Compound & Symmetry & Case & Method & Result \\
\hline
Cs$_2$Zn$_3$N$_2$Se & P6/mmm, #191 & - & DFT-LDA & lowest optical phonon frequency at Γ (imaginary shown as negative) -47.90 cm⁻¹ \\
YNbO$_4$ & I$\bar{4}$m2, #119 & - & MACE-MPA-0 (machine-learned potential) & lowest optical phonon frequency at Γ (imaginary shown as negative) -166.5 cm⁻¹ \\
La2MoO6 & P-31m & - & GGA-PBEsol & lowest optical phonon frequency at Γ (imaginary shown as negative) -106.7 cm⁻¹; ε$_∞$ (isotropic average) 6.469; static refractive index n(0) averaged over directions 2.543 \\
TaZr2TiO8 & C2/m & - & MACE-MPA-0 (machine-learned potential) & lowest optical phonon frequency at Γ (imaginary shown as negative) 40.91 cm⁻¹ \\
CsCl-type PdLi & - & under biaxial strain of -1% in the (001) plane & r²SCAN & lowest optical phonon frequency at Γ (imaginary shown as negative) 384.9 cm⁻¹ \\
beta-GaSe & - & - & DFT-LDA & lowest optical phonon frequency at Γ (imaginary shown as negative) 19.21 cm⁻¹ \\
Ge2SnSiN4 & I-4 & - & PET-OMAD-S (machine-learned potential) & lowest optical phonon frequency at Γ (imaginary shown as negative) -222.4 cm⁻¹ \\
Sr$_2$Mn$_2$ZnSb$_3$ & I4mm, #107 & - & SevenNet-0 (machine-learned potential) & lowest optical phonon frequency at Γ (imaginary shown as negative) -33.03 cm⁻¹ \\
hexagonal CdSe & - & - & PW91 & lowest optical phonon frequency at Γ (imaginary shown as negative) 33.33 cm⁻¹ \\
TiTaRu2 & P4/mmm & - & GGA-PBEsol & lowest optical phonon frequency at Γ (imaginary shown as negative) 130.4 cm⁻¹ \\
ZrTa3Si2 & Pmc21 & - & PET-MAD-S 1.6 (machine-learned potential) & lowest optical phonon frequency at Γ (imaginary shown as negative) 98.34 cm⁻¹ \\
In3Ga2AlSb6 & C222 & - & GGA-PBEsol & lowest optical phonon frequency at Γ (imaginary shown as negative) 42.04 cm⁻¹ \\
VZn$_3$ & Pm$\bar{3}$m, #221 & under biaxial strain of -1.5% in the (001) plane & WC & lowest optical phonon frequency at Γ (imaginary shown as negative) 168.2 cm⁻¹ \\
Cu3Au-type Pt$_3$In & - & - & GGA-PBE & lowest optical phonon frequency at Γ (imaginary shown as negative) 94.08 cm⁻¹ \\
ordered CdSe$_{0.5}$S$_{0.5}$ & P$\bar{4}$m2, #115 & uniaxial strain ∥ [100]: +2%, transverse dimensions constant & CHGNet 0.3.0+D3(BJ) (machine-learned potential) & lowest optical phonon frequency at Γ (imaginary shown as negative) 50.23 cm⁻¹ \\
PbSnO$_3$ & Pm$\bar{3}$m, #221 & fixed PbTiO$_3$ cell & GGA-PBE & lowest optical phonon frequency at Γ (imaginary shown as negative) -88.32 cm⁻¹ \\